First-principles data

r²SCAN+rVV10 gives a-SiO<sub>2</sub>-Al<sub>2</sub>O<sub>3</sub>-La<sub>2</sub>O<sub>3</sub> (24.1 mol% Al<sub>2</sub>O<sub>3</sub> and 21.9 mol% La<sub>2</sub>O<sub>3</sub>, balance SiO<sub>2</sub>) (remark: a learned potential made the glass) a mass per unit volume of 3.974 g/cm³, a tensile modulus of 82.085 GPa, a mean cation coordination number of 5.013, a mean nearest-neighbour bond distance of 2.057 Å and a formation energy per atom of -3.315 eV per atom.
r²SCAN+rVV10 gives a-Ge<sub>28</sub>Se<sub>55</sub>Te<sub>17</sub> (remark: a learned potential made the glass) a volumetric mass density of 4.45 g/cm³.
a learned potential gives amorphous Si78Y22 oxynitride with 38% N a density (d) of 3.281 g/cm³, a total atom concentration of 77.860 atoms/nm³ and a mean cation coordination number of 4.529.
a learned potential gives amorphous Al71Si20Ti9 oxide a density (d) of 2.843 g/cm³, a total atom concentration of 81.749 atoms/nm³ and a mean cation coordination number of 4.431.
r²SCAN predicts that Cu<sub>14</sub>P<sub>18</sub>Zr<sub>68</sub> metallic glass (remark: a learned potential made the glass) has a volumetric mass density of 6.48 g/cm³.
r²SCAN+rVV10 gives a-Si<sub>0.67</sub>Mg<sub>0.33</sub>O<sub>x</sub>N<sub>y</sub> (N/(N+O) = 0.39) (remark: a learned potential made the glass) a mass per unit volume of 2.855 g/cm³, a tensile modulus of 140.748 GPa, a mean cation coordination number of 4.219, a mean nearest-neighbour bond distance of 1.825 Å and a formation energy per atom of -2.200 eV per atom.
r²SCAN+rVV10 gives a-Ge<sub>20</sub>Sb<sub>7</sub>Se<sub>57</sub>Si<sub>16</sub> (remark: a learned potential made the glass) a mass per unit volume of 4.198 g/cm³, a tensile modulus of 20.651 GPa, a mean coordination number (MCN) of 2.773, a mean nearest-neighbour bond distance of 2.430 Å and a formation energy per atom of -0.248 eV per atom.
r²SCAN gives amorphous Fe67Zr15Si12Cu6 (remark: a learned potential made the glass; some cells are partly ordered) a volumetric mass density of 7.13 g/cm³.
r²SCAN+rVV10 gives a-As<sub>31</sub>Ge<sub>31</sub>S<sub>38</sub> (remark: a learned potential made the glass) a volumetric mass density of 3.84 g/cm³.
r²SCAN+rVV10 predicts that amorphous Zr37La36Hf27 oxide (remark: a learned potential made the glass) has a volumetric mass density of 6.82 g/cm³.
r²SCAN+rVV10 predicts that a-W<sub>0.25</sub>O<sub>0.75</sub> (remark: a learned potential made the glass) has a density ρ of 5.28 g/cm³.
r²SCAN+rVV10 gives amorphous Ge16Se75Te9 (remark: a learned potential made the glass) a mass per unit volume of 4.371 g/cm³, a tensile modulus of 14.313 GPa, a mean coordination number (MCN) of 2.337, a mean nearest-neighbour bond distance of 2.409 Å and a formation energy per atom of -0.054 eV per atom.